{"compound": "Ag₃BaSn", "space_group": "I4mm", "system": "Zn on the Ag site (5-fold site), 1 in 15", "method": "HSE06", "remark": "doubtful: it includes the strain energy of another functional's geometry", "ΔE_sub [eV]": -0.22}
{"compound": "Au₂BaO₂", "space_group": "Fddd", "system": "Sr on the Ba site, 1 in 6", "method": "PET-OMat-S (machine-learned potential)", "ΔE_sub [eV]": 0.11}
{"compound": "AlBa₂", "space_group": "I4/mmm", "system": "Pb on the Al site, 1 in 9", "method": "optB88-vdW", "remark": "doubtful: it includes the strain energy of another functional's geometry", "ΔE_sub [eV]": -0.72}
{"compound": "Sc3GeS2", "space_group": "P-3m1", "system": "Bi substituting for Ge, 1 in 4", "method": "r2SCAN+rVV10", "ΔE_sub [eV]": 0.77}